First-principles data

Formula, System, Method, Remark, Electron Schottky barrier height [eV], Schottky barrier height for holes [eV]
H_i at the TiN(001)/In0.5Ga0.5As(001) interface, 1.44×10¹⁴ atoms/cm², DFT (r2SCAN), the Fermi level reaches a band edge; an idealized interface; this method failed its lab check on Si and Ge, 0.02, 0.27